LDA run on ordered In0.75Al0.25Sb (C2/m, #12), (1 0 0) surface, 7.0 Å thick film (remark: doubtful) finished: density of states N(E) averaged over approximately E_F ± 0.2 eV = 0.310 states/eV per atom
r2SCAN+D4 run on CaAl4 (I4/mmm, #139), (1 0 0) surface, 4.3 Å thick film (remark: doubtful) finished: density of states N(E) averaged over approximately E_F ± 0.2 eV = 0.511 states/eV per atom
LDA run on FePt3Ni4 (Immm), (010) surface, 3.7 Å film finished: density of states N(E) averaged over approximately E_F ± 0.2 eV = 1.630 states/eV per atom, spin polarization near the Fermi level = -57.97 %, maximum atom-resolved spin moment = 3.234 μ_B
HSE06 run on RhAl3 (P63/mmc, #194), (0001) surface, 11.6 Å thick film finished: density of states N(E) averaged over approximately E_F ± 0.2 eV = 0.464 states/eV per atom
r²SCAN run on La6GaSn2 (P-62m, #189) finished: density of states N(E) averaged over approximately E_F ± 0.2 eV = 0.999 states/eV per atom
r²SCAN run on Sc2S (P63/mmc, #194), (10-10) surface, 14.8 Å thick film finished: density of states N(E) averaged over approximately E_F ± 0.2 eV = 1.259 states/eV per atom
r²SCAN run on V3PdCu (I4mm), (110) surface, 6.4 Å film finished: density of states N(E) averaged over approximately E_F ± 0.2 eV = 0.998 states/eV per atom
OFR2 run on AgCu2Al2 (P4/mbm, #127) finished: density of states N(E) averaged over approximately E_F ± 0.2 eV = 0.260 states/eV per atom
HSE03 run on CaNi2 (P63/mmc, #194), (10-10) surface, 8.6 Å thick film finished: density of states N(E) averaged over approximately E_F ± 0.2 eV = 0.750 states/eV per atom
HSE12s run on Y6PdBi2 (P-62m), (10-10) surface, 14.5 Å film finished: density of states N(E) averaged over approximately E_F ± 0.2 eV = 0.933 states/eV per atom
OFR2 run on WRu2Al (P4/mmm, #123) finished: density of states N(E) averaged over approximately E_F ± 0.2 eV = 0.554 states/eV per atom, average v_F = 4.933 10⁵ m/s
r²SCAN run on Ti3CoS6 (R-3, #148), (11-20) surface, 5.7 Å thick film finished: density of states N(E) averaged over approximately E_F ± 0.2 eV = 0.550 states/eV per atom
r2SCAN+SOC run on MoPt2 (Immm, #71), (1 1 0) surface, 6.8 Å thick film finished: density of states N(E) averaged over approximately E_F ± 0.2 eV = 0.810 states/eV per atom
r²SCAN run on Rh4Pt (I4/m) finished: density of states N(E) averaged over approximately E_F ± 0.2 eV = 1.385 states/eV per atom
r2SCAN+rVV10 run on tin carbide (SnC) (R-3m, #166) finished: density of states N(E) averaged over approximately E_F ± 0.2 eV = 0.097 states/eV per atom
PBEsol run on Zr6MoRh (I4/mmm, #139), (1 0 0) surface, 11.6 Å thick film finished: density of states N(E) averaged over approximately E_F ± 0.2 eV = 1.119 states/eV per atom